DFT results

Pt4AgZn5 (space group P4/mmm) was studied in PET-OMAD-S (machine-learned potential), where its bulk modulus equals 160 GPa.
Substitutional Br on the S site in Y6PtTe3S2 (space group C2/m) (1 out of 8) was studied in HSEsol, where its density of states within about 0.4 eV of the Fermi level equals 0.324 states/eV per atom.
Substitutional B on the C site (site 1 of 3) in Zr6C5 (space group C2/m) (1 out of 15) was studied in r²SCAN+SOC (remark: doubtful: it includes the strain energy of another functional's geometry), where its substitution energy equals 1.3 eV.
The (100) surface of SrAg4Ge2 (space group Cmmm) (6.6 Å film) was studied in PBEsol, where its work function equals 4.0 eV.
Zr3Ti3CoS2 (space group P-62m) was studied in BLYP (remark: doubtful: it includes the strain energy of another functional's geometry), where its formation energy equals -0.8 eV/atom.
Ta2NbMoS8 (space group Pmm2) was studied in r²SCAN+rVV10, where its density of states within about 0.4 eV of the Fermi level equals 0.514 states/eV per atom.
Within PBEsol, Sc5SbAs3S (space group Imm2) is found to have a formation energy of -1.4 eV/atom.
Within PBEsol, the (100) surface of Mg2V3O8 (space group C2/m) (4.9 Å film) is found to have a net magnetic moment of 0.2 μB/atom.
Within HSE06, the (10-11) surface of BaCa2Mg2Sn2 (space group R-3m) (13.0 Å film) is found to have a work function of 3.5 eV.
PtNi2 (space group C2/m) was studied in BEEF-vdW, where its density of states within about 0.4 eV of the Fermi level equals 1.428 states/eV per atom, its spin polarisation near the Fermi level equals -50.79 % and its largest spin moment on one atom equals 0.694 μB.
Within WC, substitutional Pt on the Rh site in CrRh3 (space group Pm-3m) (16.7% Pt substitution) is found to have a density of states within about 0.4 eV of the Fermi level of 1.057 states/eV per atom, a spin polarisation near the Fermi level of 37.50 %, a net spin moment of the cell of 2.88 μB and a largest spin moment on one atom of 1.978 μB.
Within PBEsol, the (110) surface of RhPt5 (space group P4/mmm) (7.8 Å film) is found to have a work function of 5.7 eV.
Neutral antisite Co on the Al sublattice (next to 6 Al and 4 Co) in ScCo4Al8 (space group I4/mmm) (supercell size: 26 atoms) was studied in HSE06, where its density of states within about 0.4 eV of the Fermi level equals 0.407 states/eV per atom.
Sb substituting for Ca (site 2 of 3) in SrCa3Hf4O12 (space group Pm) (1 in 6) was studied in SevenNet-l3i5 (machine-learned potential), where its substitution energy equals 6.0 eV.
Within r2SCAN, substitutional Ba on the K site in Cs5KBi2 (space group P-6m2) (1 out of 4) is found to have a calculated gap between filled and empty levels of 0.000 eV.
Substitutional Mo on the Nb site in PtNb2Te6 (space group C2/m) (1 out of 10) was studied in rVV10, where its density of states within about 0.4 eV of the Fermi level equals 0.321 states/eV per atom.
Substitutional As on the P site in CaCu2P2 (space group I4/mmm) (1 out of 18) was studied in HSE06, where its density of states within about 0.4 eV of the Fermi level equals 0.156 states/eV per atom.
Within LDA, the (110) MgC2 surface (space group P42/mnm) (thickness t = 5.5 Å) (remark: doubtful: it includes the strain energy of another functional's geometry) is found to have a surface energy of 0.9 J/m2.
cubic Mg2Ge was studied in PET-OMat-S (machine-learned potential), where its volume equals 22 Å³/atom.
Within vdW-DF-C09, substitutional Ni on the Cd site in CdTe (1 out of 16) is found to have a net spin moment of the cell of 2 μB and a largest spin moment on one atom of 1.110 μB.
Ru5Pt (space group P-6m2) was studied in PBEsol, where its lowest optical phonon at the zone centre (negative if imaginary) equals 72.48 cm⁻¹.
Within PBEsol, the neutral Zr vacancy (next to 2 Ge and 2 P) in Zr4GeP2 (space group P21/m) (supercell size: 28 atoms) is found to have a density of states within about 0.4 eV of the Fermi level of 0.547 states/eV per atom.
The (001) surface of K4InBr5 (space group I4/m) (13.1 Å film) was studied in HISS (remark: doubtful: it includes the strain energy of another functional's geometry), where its surface energy equals 0.1 J/m2.
Neutral antisite Ru on the Zr sublattice in ZrRuPdGa (space group I-4m2) (supercell size: 32 atoms) was studied in HISS, where its density of states within about 0.4 eV of the Fermi level equals 0.263 states/eV per atom.